Computed values

DFT-PBEsol run on Co₂RhIr (No. 8), +1% strain applied along the [010] axis finished: d_max from Rh to its first coordination shell = 2.649 Å, average lateral strain = -0.242 %